Calculated properties

amorphous SiO2 with 4.1 Si-CH3 per nm², etch step (*O)3Si(CH3) + HF(g) + NH3(g) → (*O)2SiF(CH3) + *OH + NH3(g) (HF breaking the Si-O back bond, with NH3 as the proton's relay), at the Si that starts bonded to O at 1.61, O at 1.64, O at 1.66 and C at 1.84 Å, whose 1.66 Å bond breaks, 1.45 nm² cell / HSE06-D3(BJ)//r²SCAN+rVV10 (remark: r2SCAN+rVV10 missed its lab check on barriers; may include the release of crowding strain; one patch of a glass that a learned potential made; one site of one small amorphous model) / activation energy from the adsorbed state: 0.53 eV / TS energy relative to isolated reactants: -0.68 eV / Ea,rev (from adsorbed products): 1.65 eV
Si(100)-(2×1) slab fully F-capped at the dimers, one F per dimer atom, etch step (*Ge)2(*SiF)SiF + HF(g) → (*Ge)2SiF2 + *SiHF (HF breaking the Si-Si dimer bond; Ge in place of two of the site's Si neighbours), 1.18 nm² supercell / rev-vdW-DF2//r²SCAN+rVV10 (remark: r2SCAN+rVV10 missed its lab check on barriers) / activation energy from the adsorbed state: 1.38 eV / transition state energy with respect to the separated reactants: 1.15 eV / activation energy of the reverse reaction: 2.61 eV / largest cumulative energy rise between any state and a later one on the reaction pathway: 1.38 eV